DFT results

formula	system	method	remark	result
dissociation of adsorbed MoO₂I₂ into adsorbed MoO₂I and I on I-precovered Mo(321) (5.4 I atoms per nm²)	lateral cell area: 1.11 nm²	optB88-vdW//rev-vdW-DF2	the same calculation in rev-vdW-DF2 missed its lab check on clean surfaces' barriers; the saddle has no imaginary mode on a rigid slab; the layer rearranges into a higher form than its reference, and a lower one may exist	saddle-point energy with respect to the gaseous reactant -2.39 eV; transition-state destabilization relative to the clean surface, both energies referenced to the gas (positive = less stable) 4.31 eV
RhH(PF₃)₄(a) → RhH(PF₃)₃(a) + PF₃(a) on hydrogen-precovered rhodium (111) at 7.6 H nm⁻²	lateral cell area: 1.57 nm²	RPBE//rev-vdW-DF2	-	saddle-point energy with respect to the gaseous reactant 1.19 eV